Computed values

When TaF₅ (tantalum(V) fluoride) (space group C2/m) is calculated with r2SCAN+rVV10, the Ta 5d PDOS per atom integrated over occupied states is 2.0, the VBM-referenced center of mass of the occupied Ta 5d partial DOS is -2.90 eV, the F 2p PDOS per atom integrated over occupied states is 5.5 and the VBM-referenced center of mass of the occupied F 2p partial DOS is -1.52 eV.
We ran r²SCAN on Cu2ZrTeSe2 (space group C2/m) and found that its formation energy from the elements is -0.80 eV/atom.
When Ba(O2)5 (space group P4/mcc) is calculated with r2SCAN+rVV10, the mean Ba Bader volume is 25.8 Å^3 and the mean O Bader volume is 13.4 Å^3.
We ran r2SCAN+rVV10 on BiPdCl₆ (space group C2/m) and found that its electron band mass is 0.93 m0.
When Li7N2I (space group R3m) is calculated with r²SCAN, the m* of holes parallel to the (001) plane is 29 m0 and the c-axis hole effective mass is 38 m0.
When NiRuSi₂ (space group P2₁) is calculated with r²SCAN, the Ni 3d PDOS per atom integrated over occupied states is 8.9, the centre of gravity of the occupied Ni 3d states with respect to the Fermi energy is -2.45 eV, the Ru 4d PDOS per atom integrated over occupied states is 7.6, the centre of gravity of the occupied Ru 4d states with respect to the Fermi energy is -3.29 eV, the Si 3p PDOS per atom integrated over occupied states is 2.7 and the centre of gravity of the occupied Si 3p states with respect to the Fermi energy is -5.06 eV.
When NiAu₂(CN)₈·8H₂O (space group P1̄) is calculated with r2SCAN+rVV10, the magnetic moment is 0.05 μ_B/atom.
We ran r²SCAN on Pd5Zn2Sb (space group Fmm2) and found that its lightness (L*) is 80, its redness (a*) is 1, its CIE b* is 4 and its C* (CIELAB color) is 4.
When Cu₃Ni₂RhO₆ (space group C2/m) is calculated with r2SCAN+U, the Ni magnetic moment is 1.56 Bohr magnetons and the Rh magnetic moment is -0.42 Bohr magnetons.
When Mn₆NiPt (space group P4/mmm) is calculated with r²SCAN, the Fermi-level DOS including spin-orbit effects is 0.42 per eV per atom and the cohesive energy with SOC is 3.93 eV/atom.
When BaZn(SO₄)₂ (space group P3̄) is calculated with r2SCAN shifted to the HSE06 gap, the E_onset (direct absorption, α = 1/μm) is 8.42 eV, the computed absorption threshold measured from the band-gap energy is 1.06 eV, the E_onset (direct absorption, α = 10/μm) is 8.79 eV, the α at 589 nm (direct transitions only) is 0.00 per μm and the ideal PCE at 0.5 μm absorber thickness (direct transitions only) is 0.0 %.
When GdCdTiSbO₇ (space group Imma) is calculated with r2SCAN shifted to the HSE06 gap, the refractive index n along [100] at λ = 589 nm is 2.15, the real part of the refractive index for E ∥ b at 589 nm is 2.12 and the n_c(589 nm) is 2.11.
When ScMgAu₂Al₂ (space group P3̄m1) is calculated with r²SCAN, the absolute value of the nuclear quadrupole coupling constant of magnesium is 4.41 MHz, the max. NQR freq. (Mg) is 1.32 MHz, the V_zz(Al) is 4.68 ×10²¹ V/m², the η of the EFG at Al is 0.00, the absolute value of the nuclear quadrupole coupling constant of aluminum is 16.6 MHz and the max. NQR freq. (Al) is 4.97 MHz.
When Tl₅GaI₆ (space group C2/m) is calculated with r2SCAN+rVV10, the I 5p PDOS per atom integrated over occupied states is 5.2 and the VBM-referenced center of mass of the occupied I 5p partial DOS is -1.94 eV.
We ran r²SCAN on LaMg2InGe (space group I4mm) and found that its mean imaginary dielectric constant ε₂ due to interband transitions at wavelengths of 800 to 2500 nm is 32.
When ScNbCoRu (space group F4̄3m) is calculated with r²SCAN, the Sc magnetic moment is -0.10 Bohr magnetons, the Nb magnetic moment is -0.09 Bohr magnetons, the Co magnetic moment is 1.47 Bohr magnetons and the Ru magnetic moment is 0.13 Bohr magnetons.